Calculated properties

Sc(NO3)3·5H2O [No. 2] was studied in r²SCAN+rVV10 shifted to the HSE06 gap, where its long-wavelength refractive index equals 1.59, its optical permittivity ε_opt equals 2.51, its n(589 nm) equals 1.60, its static electronic birefringence equals 0.170, its birefringence at 589 nm equals 0.179 and its Abbe number (νd) equals 44. strontium orthogermanate [No. 70] was studied in r²SCAN shifted to the HSE06 gap, where its long-wavelength refractive index equals 1.73, its optical permittivity ε_opt equals 2.98, its n(589 nm) equals 1.75, its static electronic birefringence equals 0.019, its birefringence at 589 nm equals 0.020 and its Abbe number (νd) equals 49. Within r²SCAN+rVV10 shifted to the HSE06 gap, FrSmZnSe3 [Cmcm] is found to have a long-wavelength refractive index of 2.31, an optical permittivity ε_opt of 5.35, a n(589 nm) of 2.45, a static electronic birefringence of 0.114, a birefringence at 589 nm of 0.147 and an Abbe number (νd) of 12. SrZnAsBr [No. 166] was studied in r²SCAN+rVV10 shifted to the HSE06 gap, where its long-wavelength refractive index equals 2.55, its optical permittivity ε_opt equals 6.49, its n(589 nm) equals 3.01, its static electronic birefringence equals 0.183, its birefringence at 589 nm equals 0.593 and its threshold energy for direct absorption of 1 per micrometer equals 2.12 eV.